Calculated properties

| Crystal | System | Theory | Remark | Lower bound on log₁₀(r_TiN(100)/r_SiO2) at 150 °C | Lower bound on log₁₀(r_TiN(100)/r_SiO2) at 250 °C | Lower bound on log₁₀(r_TiN(100)/r_SiO2) at 350 °C | Upper end of the estimated range of log10 of the TiN(100)-to-SiO2 uptake rate ratio at 150 °C | Upper end of the estimated range of log10 of the TiN(100)-to-SiO2 uptake rate ratio at 250 °C | Upper end of the estimated range of log10 of the TiN(100)-to-SiO2 uptake rate ratio at 350 °C |
|---|---|---|---|---|---|---|---|---|---|
| uncovered TiN(100) compared with amorphous SiO2 having an OH density of 4.1 nm⁻² | initial uptake of (1-ethyl-1,4-cyclohexadiene)(ethylbenzene)ruthenium with no inhibitor, under 10 Pa of precursor | transition-state theory on optB88-vdW//r2SCAN+rVV10 (no better than guessing on published processes) | r2SCAN+rVV10 missed its lab check on sticking probabilities; first steps on ideal surfaces, not a film's selectivity; one patch of a glass that a learned potential made; the limits are for a further step that takes 1 s or no time; the reference surface relaxed to a lower form; the slab has a lower form; this approach missed its lab check on selectivity; uptake on SiO2 is rough; uptake on TiN(100) may be too low | -4.9 | -5.7 | -5.6 | 0.9 | -1.1 | 0.3 |